(2×2)-O/Ru(0001) (0.25 ML, hcp hollow), C atom (bonded to O and S, and to 3 Ru of the surface) of intact adsorbed COS, adsorbate coverage of 0.99 per nm² | RPBE ΔSCF on r²SCAN+rVV10 geometries (remark: its lab check passed, but had no case like this; partly dissociated, with a bond stretched by over 18%; at best metastable, as a reacted form is lower) | C 1s BE (vs. E_F, one-point calibration to experiment): 285.51 eV
am-SiO2 with a surface concentration of 4.1 Si-CH3 moieties per nm², surface C atom (bonded to 3 H, and to C of the adsorbate; 1.6 Å below the adsorbate-free surface's top heavy atom) beside reacted MeCHO (turned into C3H7O (with CH3 from the slab, on Si)), adsorbate coverage of 0.69 per nm² | r²SCAN ΔSCF on r²SCAN+rVV10 geometries (remark: its lab check passed, but had no case like this; one small patch, and a learned potential made the glass; other products may be lower) | C 1s core-electron binding energy (CEBE) from the adsorbate-free substrate's vacuum level on a scale anchored to one measured line: 289.32 eV
amorphous HfO2 surface at a coverage of 6.7 OH per nm², C atom (in CH3O3S; bonded to 3 H and S) of reacted MeSO3H (split into CH3O3S (on Hf) and H (on O)), adsorbate coverage of 0.84 per nm² | r²SCAN ΔSCF on r²SCAN+rVV10 geometries (remark: its lab check passed, but had no case like this; one small patch, and a learned potential made the glass; other products may be lower) | C 1s core-electron binding energy (CEBE) from the adsorbate-free substrate's vacuum level on a scale anchored to one measured line: 290.39 eV